Calculated properties

At the r2SCAN+rVV10 level, Bi₂CaS₄ in Pnma, #62 shows a specific heat capacity at constant volume cV (T = 298 K) of 0.281 J/(g K). At the r2SCAN level, Ca₂HfS₄ in Cmmm, #65 shows a specific heat capacity at constant volume cV (T = 298 K) of 0.412 J/(g K). According to r2SCAN+rVV10, KLiTe in P4/nmm, #129 has a specific heat capacity at constant volume cV (T = 298 K) of 0.405 J/(g K). According to r2SCAN+rVV10, As₃In₅S₃ in Pmm2, #25 has a specific heat capacity at constant volume cV (T = 298 K) of 0.287 J/(g K). According to r2SCAN+rVV10, Sc2CF2 in R-3m has a specific heat capacity at constant volume cV (T = 298 K) of 0.713 J/(g K). According to r2SCAN, Cu2CdGeTeS3 in Cm has a specific heat capacity at constant volume cV (T = 298 K) of 0.345 J/(g K). According to r2SCAN, RbAu(SeO4)2 in C2/m has a specific heat capacity at constant volume cV (T = 298 K) of 0.393 J/(g K). According to r2SCAN+rVV10, CdMg₃Te₄ in P-43m, #215 has a specific heat capacity at constant volume cV (T = 298 K) of 0.272 J/(g K). At the r2SCAN level, Cu₂O₈Ti₃ in C2/m, #12 shows a specific heat capacity at constant volume cV (T = 298 K) of 0.615 J/(g K). According to r2SCAN, F₆MgTi in R-3, #148 has a specific heat capacity at constant volume cV (T = 298 K) of 0.861 J/(g K). At the r2SCAN level, BaGa₂O₄ in Ama2, #40 shows a specific heat capacity at constant volume cV (T = 298 K) of 0.400 J/(g K). At the r2SCAN+rVV10 level, C₅H₇CdCl₂N₃O₃ in P-1, #2 shows a specific heat capacity at constant volume cV (T = 298 K) of 0.738 J/(g K). At the r2SCAN level, BiCdO₃ in R3, #146 shows a specific heat capacity at constant volume cV (T = 298 K) of 0.287 J/(g K). At the r2SCAN level, AgInMn₂S₄ in I-42m, #121 shows a specific heat capacity at constant volume cV (T = 298 K) of 0.397 J/(g K). At the r2SCAN+rVV10 level, AsGa₂Sb in I-42d, #122 shows a specific heat capacity at constant volume cV (T = 298 K) of 0.279 J/(g K). According to r2SCAN, CF₂Gd₂ in P-3m1, #164 has a specific heat capacity at constant volume cV (T = 298 K) of 0.300 J/(g K). According to r2SCAN, Mg₂O₇S₂ in P-1, #2 has a specific heat capacity at constant volume cV (T = 298 K) of 0.806 J/(g K). At the r2SCAN level, spinel Lu₂MgS₄ shows a specific heat capacity at constant volume cV (T = 298 K) of 0.317 J/(g K). At the r2SCAN level, Na2Mg(SeO4)2·2H2O in P-1 shows a specific heat capacity at constant volume cV (T = 298 K) of 0.775 J/(g K). At the r2SCAN level, AgCuF₆ in R-3, #148 shows a specific heat capacity at constant volume cV (T = 298 K) of 0.588 J/(g K). According to r2SCAN, BiCo₂GaNb₂ in I-42d, #122 has a specific heat capacity at constant volume cV (T = 298 K) of 0.238 J/(g K). At the r2SCAN+rVV10 level, BiFO in Pnma, #62 shows a specific heat capacity at constant volume cV (T = 298 K) of 0.269 J/(g K). At the r2SCAN level, GdMgNaO₆W in P2₁, #4 shows a specific heat capacity at constant volume cV (T = 298 K) of 0.397 J/(g K). At the r2SCAN level, high-pressure orthorhombic FeP₄ shows a specific heat capacity at constant volume cV (T = 298 K) of 0.554 J/(g K). At the r2SCAN level, KPS₄Sn in P2₁/c, #14 shows a specific heat capacity at constant volume cV (T = 298 K) of 0.489 J/(g K). At the r2SCAN+rVV10 level, MgCd3Te4 in I-42m shows a specific heat capacity at constant volume cV (T = 298 K) of 0.221 J/(g K). According to r2SCAN, Nd₄O₄Se₃ in Amm2, #38 has a specific heat capacity at constant volume cV (T = 298 K) of 0.275 J/(g K). At the r2SCAN+rVV10 level, La₂Se₃ in P2₁/m, #11 shows a specific heat capacity at constant volume cV (T = 298 K) of 0.235 J/(g K). At the r2SCAN+U level, MnCr2SnO6 in R3 shows a specific heat capacity at constant volume cV (T = 298 K) of 0.498 J/(g K). According to r2SCAN+U, CrMg₂O₈V₃ in R-3, #148 has a specific heat capacity at constant volume cV (T = 298 K) of 0.664 J/(g K). At the r2SCAN+rVV10 level, AgGaSe₂ in P-4m2, #115 shows a specific heat capacity at constant volume cV (T = 298 K) of 0.284 J/(g K). According to r2SCAN, hexagonal delafossite CuO₂Sc has a specific heat capacity at constant volume cV (T = 298 K) of 0.556 J/(g K).